Calculated properties

When Ba2Zn2O2TeSe (space group P3m1, No. 156) is calculated with r2SCAN with spin–orbit coupling, the intrinsic electron or hole concentration at 600 K is 1.9e+14 per cm³ and the intrinsic electron or hole concentration at 900 K is 1.7e+16 per cm³. When Sr2Bi2O2Te3 (space group C2/m, No. 12) is calculated with HSE06 with spin–orbit coupling, the intrinsic electron or hole concentration at 600 K is 1.8e+16 per cm³ and the intrinsic electron or hole concentration at 900 K is 6.5e+17 per cm³. When zinc-blende GaSb (space group F-43m) is calculated with r2SCAN with spin–orbit coupling (remark: The undoped crystal's own electrons and holes change the coefficient by 10 μV/K or more up to 10¹⁸ per cm³ at 600 K and up to 10¹⁹ at 900 K, and the second set's often at heavier doping and lower temperature too. Those values, of which some even have their sign reversed, hang on the gap, and on giving electrons and holes the same relaxation time. r2SCAN usually makes a gap too narrow. HSE06 gives these bands a gap of 0.66 eV), the intrinsic electron or hole concentration at 300 K is 2.4e+15 per cm³, the intrinsic electron or hole concentration at 600 K is 2.7e+17 per cm³ and the intrinsic electron or hole concentration at 900 K is 2.4e+18 per cm³. When the potassium telluride K5Te3 (space group I4/m, No. 87) is calculated with r2SCAN with spin–orbit coupling (remark: The undoped crystal's own electrons and holes change the coefficient by 10 μV/K or more up to 10¹⁹ per cm³ at 300 K, up to 10²¹ at 600 K and up to 10²¹ at 900 K, and the second set's often at heavier doping and lower temperature too. Those values, of which some even have their sign reversed, hang on the gap, and on giving electrons and holes the same relaxation time. r2SCAN usually makes a gap too narrow. HSE06 gives these bands a gap of 0.75 eV; The holes are so heavy that they may hop rather than move in bands, which the calculation assumes), the intrinsic electron or hole concentration at 300 K is 5e+17 per cm³, the intrinsic electron or hole concentration at 600 K is 2.1e+19 per cm³ and the intrinsic electron or hole concentration at 900 K is 7.7e+19 per cm³. When the barium strontium gallium arsenide Ba2SrGa2As4 (space group C2/m, No. 12) is calculated with r2SCAN with spin–orbit coupling (remark: The undoped crystal's own electrons and holes change the coefficient by 10 μV/K or more up to 10¹⁹ per cm³ at 300 K, up to 10²⁰ at 600 K and up to 10²⁰ at 900 K, and the second set's often at heavier doping and lower temperature too. Those values, of which some even have their sign reversed, hang on the gap, and on giving electrons and holes the same relaxation time. r2SCAN usually makes a gap too narrow. HSE06 gives these bands a gap of 0.44 eV), the intrinsic electron or hole concentration at 300 K is 8.5e+17 per cm³, the intrinsic electron or hole concentration at 600 K is 1.3e+19 per cm³ and the intrinsic electron or hole concentration at 900 K is 4.5e+19 per cm³. When the silver tin phosphide Ag4SnP10 (space group R3m, No. 160) is calculated with r2SCAN with spin–orbit coupling (remark: The undoped crystal's own electrons and holes change the coefficient by 10 μV/K or more up to 10²⁰ per cm³ at 300 K, up to 10²⁰ at 600 K and up to 10²⁰ at 900 K, and the second set's often at heavier doping and lower temperature too. Those values, of which some even have their sign reversed, hang on the overlap, and on giving electrons and holes the same relaxation time. r2SCAN can close a real gap. HSE06 gives these bands no gap), the intrinsic electron or hole concentration at 300 K is 4.4e+19 per cm³, the intrinsic electron or hole concentration at 600 K is 5.2e+19 per cm³ and the intrinsic electron or hole concentration at 900 K is 6.7e+19 per cm³. When Sb3AsS6 (space group Pmc21, No. 26) is calculated with r2SCAN with spin–orbit coupling (remark: The undoped crystal's own electrons and holes change the coefficient by 10 μV/K or more up to 10¹⁸ per cm³ at 900 K, and the second set's often at heavier doping and lower temperature too. Those values hang on the gap, and on giving electrons and holes the same relaxation time. r2SCAN usually makes a gap too narrow. HSE06 gives these bands a gap of 1.42 eV), the intrinsic electron or hole concentration at 600 K is 6.3e+15 per cm³ and the intrinsic electron or hole concentration at 900 K is 3.4e+17 per cm³. When the silver cadmium gallium selenide AgCd2GaSe4 (space group I-42m, No. 121) is calculated with r2SCAN with spin–orbit coupling (remark: The undoped crystal's own electrons and holes change the coefficient by 10 μV/K or more up to 10¹⁸ per cm³ at 900 K, and the second set's often at heavier doping and lower temperature too. Those values hang on the gap, and on giving electrons and holes the same relaxation time. r2SCAN usually makes a gap too narrow. HSE06 gives these bands a gap of 1.39 eV), the intrinsic electron or hole concentration at 600 K is 3.4e+15 per cm³ and the intrinsic electron or hole concentration at 900 K is 1.3e+17 per cm³. When AgCdInSe3 (space group Cm) is calculated with r2SCAN with spin–orbit coupling (remark: The undoped crystal's own electrons and holes change the coefficient by 10 μV/K or more up to 10¹⁸ per cm³ at 300 K, up to 10¹⁹ at 600 K and up to 10²⁰ at 900 K, and the second set's often at heavier doping and lower temperature too. Those values, of which some even have their sign reversed, hang on the gap, and on giving electrons and holes the same relaxation time. r2SCAN usually makes a gap too narrow. HSE06 gives these bands a gap of 0.71 eV), the intrinsic electron or hole concentration at 300 K is 9.4e+16 per cm³, the intrinsic electron or hole concentration at 600 K is 1.8e+18 per cm³ and the intrinsic electron or hole concentration at 900 K is 6.5e+18 per cm³. When hexagonal WO3 (space group P6/mmm) is calculated with HSE06 with spin–orbit coupling, the intrinsic electron or hole concentration at 900 K is 7.4e+15 per cm³. When half-Heusler TaCoSn is calculated with r2SCAN with spin–orbit coupling (remark: The undoped crystal's own electrons and holes change the coefficient by 10 μV/K or more up to 10¹⁸ per cm³ at 900 K, and the second set's often at heavier doping and lower temperature too. Those values hang on the gap, and on giving electrons and holes the same relaxation time. HSE06 gives these bands a gap of 1.44 eV), the intrinsic electron or hole concentration at 600 K is 5.4e+15 per cm³ and the intrinsic electron or hole concentration at 900 K is 5.1e+17 per cm³. When Ge2Sb2S5 (space group P-3m1) is calculated with r2SCAN with spin–orbit coupling (remark: The undoped crystal's own electrons and holes change the coefficient by 10 μV/K or more up to 10²⁰ per cm³ at 300 K, up to 10²⁰ at 600 K and up to 10²¹ at 900 K, and the second set's often at heavier doping and lower temperature too. Those values, of which some even have their sign reversed, hang on the overlap, and on giving electrons and holes the same relaxation time. r2SCAN can close a real gap. HSE06 gives these bands a gap of 0.07 eV), the intrinsic electron or hole concentration at 300 K is 8.5e+19 per cm³, the intrinsic electron or hole concentration at 600 K is 1.6e+20 per cm³ and the intrinsic electron or hole concentration at 900 K is 2.5e+20 per cm³. We ran HSE06 with spin–orbit coupling on the cesium palladium selenide Cs2Pd3Se4 (space group Fmmm, No. 69) and found that its intrinsic electron or hole concentration at 900 K is 5.6e+15 per cm³. When rhombohedral BiI3 is calculated with r2SCAN with spin–orbit coupling, the intrinsic electron or hole concentration at 900 K is 3.6e+16 per cm³. When wurtz-stannite Cu2HgSiSe4 is calculated with HSE06 with spin–orbit coupling, the intrinsic electron or hole concentration at 600 K is 9e+14 per cm³ and the intrinsic electron or hole concentration at 900 K is 5.2e+16 per cm³. We ran HSE06 with spin–orbit coupling on the sodium magnesium antimonide NaMgSb (space group P4/nmm, No. 129) and found that its intrinsic electron or hole concentration at 900 K is 1.9e+16 per cm³. We ran HSE06 with spin–orbit coupling on Ba2MgAs2 (space group Cmc21) and found that its intrinsic electron or hole concentration at 900 K is 1.1e+16 per cm³. When Ba2GeTe2Se2 (space group P21/m, No. 11) is calculated with r2SCAN with spin–orbit coupling (remark: The undoped crystal's own electrons and holes change the coefficient by 10 μV/K or more up to 10¹⁸ per cm³ at 900 K, and the second set's often at heavier doping and lower temperature too. Those values hang on the gap, and on giving electrons and holes the same relaxation time. r2SCAN usually makes a gap too narrow. HSE06 gives these bands a gap of 1.42 eV), the intrinsic electron or hole concentration at 600 K is 3.5e+15 per cm³ and the intrinsic electron or hole concentration at 900 K is 1.9e+17 per cm³. When ordered In0.5Al0.5P (space group P-4m2, No. 115) is calculated with r2SCAN with spin–orbit coupling, the intrinsic electron or hole concentration at 900 K is 6.9e+14 per cm³. When the silver copper tantalum telluride Ag2CuTaTe4 (space group P-42m, No. 111) is calculated with r2SCAN with spin–orbit coupling, the intrinsic electron or hole concentration at 600 K is 7.8e+14 per cm³ and the intrinsic electron or hole concentration at 900 K is 9.1e+16 per cm³. We ran r2SCAN with spin–orbit coupling on the magnesium mercury tin arsenide MgHgSn2As4 (space group I-4, No. 82) (remark: The undoped crystal's own electrons and holes change the coefficient by 10 μV/K or more up to 10¹⁸ per cm³ at 300 K, up to 10¹⁹ at 600 K and up to 10²⁰ at 900 K, and the second set's often at heavier doping and lower temperature too. Those values, of which some even have their sign reversed, hang on the gap, and on giving electrons and holes the same relaxation time. r2SCAN usually makes a gap too narrow. HSE06 gives these bands a gap of 0.41 eV) and found that its intrinsic electron or hole concentration at 300 K is 1.1e+17 per cm³, its intrinsic electron or hole concentration at 600 K is 1.1e+18 per cm³ and its intrinsic electron or hole concentration at 900 K is 3.6e+18 per cm³. We ran r2SCAN with spin–orbit coupling on the calcium aluminum antimonide Ca5Al2Sb6 (space group Pbam, No. 55) (remark: The undoped crystal's own electrons and holes change the coefficient by 10 μV/K or more up to 10¹⁹ per cm³ at 600 K and up to 10²⁰ at 900 K, and the second set's often at heavier doping and lower temperature too. Those values hang on the gap, and on giving electrons and holes the same relaxation time. r2SCAN usually makes a gap too narrow. HSE06 gives these bands a gap of 0.55 eV) and found that its intrinsic electron or hole concentration at 300 K is 4.4e+16 per cm³, its intrinsic electron or hole concentration at 600 K is 3.3e+18 per cm³ and its intrinsic electron or hole concentration at 900 K is 1.8e+19 per cm³. When γ-GaSe (space group R3m) is calculated with HSE06 with spin–orbit coupling, the intrinsic electron or hole concentration at 900 K is 7.5e+14 per cm³. We ran HSE06 with spin–orbit coupling on the magnesium titanium nickel antimonide MgTiNi2Sb2 (space group I-42d, No. 122) and found that its intrinsic electron or hole concentration at 300 K is 7.8e+14 per cm³, its intrinsic electron or hole concentration at 600 K is 5.1e+17 per cm³ and its intrinsic electron or hole concentration at 900 K is 6.4e+18 per cm³. When CdIn2GeN4 (space group I-42m) is calculated with HSE06 with spin–orbit coupling, the intrinsic electron or hole concentration at 900 K is 3.8e+16 per cm³. We ran HSE06 with spin–orbit coupling on Cu2HgSiTe2Se2 (space group C2, No. 5) and found that its intrinsic electron or hole concentration at 600 K is 5.7e+15 per cm³ and its intrinsic electron or hole concentration at 900 K is 1.8e+17 per cm³. When hexagonal TmH3 (space group P-3c1, No. 165) is calculated with r2SCAN with spin–orbit coupling (remark: The undoped crystal's own electrons and holes change the coefficient by 10 μV/K or more up to 10¹⁹ per cm³ at 300 K, up to 10²⁰ at 600 K and up to 10²⁰ at 900 K, and the second set's often at heavier doping and lower temperature too. Those values hang on the gap, and on giving electrons and holes the same relaxation time. r2SCAN can close a real gap. In the DFT code and without spin-orbit coupling, HSE06 gives these bands a gap of 0.12 eV), the intrinsic electron or hole concentration at 300 K is 1.6e+19 per cm³, the intrinsic electron or hole concentration at 600 K is 3.1e+19 per cm³ and the intrinsic electron or hole concentration at 900 K is 4.8e+19 per cm³. We ran r2SCAN with spin–orbit coupling on KNiIO6 (space group P312, No. 149) (remark: The holes are so heavy that they may hop rather than move in bands, which the calculation assumes) and found that its intrinsic electron or hole concentration at 900 K is 3.9e+16 per cm³. When SrGa2As2 (space group P2/m) is calculated with HSE06 with spin–orbit coupling, the intrinsic electron or hole concentration at 600 K is 4.5e+15 per cm³ and the intrinsic electron or hole concentration at 900 K is 1.7e+17 per cm³. When the strontium zinc arsenide Sr2ZnAs2 (space group Cmc21, No. 36) is calculated with r2SCAN with spin–orbit coupling (remark: The undoped crystal's own electrons and holes change the coefficient by 10 μV/K or more up to 10¹⁸ per cm³ at 900 K, and the second set's often at heavier doping and lower temperature too. Those values hang on the gap, and on giving electrons and holes the same relaxation time. r2SCAN usually makes a gap too narrow. HSE06 gives these bands a gap of 1.12 eV), the intrinsic electron or hole concentration at 600 K is 3.5e+15 per cm³ and the intrinsic electron or hole concentration at 900 K is 1.4e+17 per cm³. When hexagonal Na3Sb is calculated with HSE06 with spin–orbit coupling, the intrinsic electron or hole concentration at 600 K is 4e+15 per cm³ and the intrinsic electron or hole concentration at 900 K is 1.4e+17 per cm³. When the silver gold aluminum oxide AgAuAl2O4 (space group P-6m2, No. 187) is calculated with HSE06 with spin–orbit coupling, the intrinsic electron or hole concentration at 900 K is 3.9e+16 per cm³.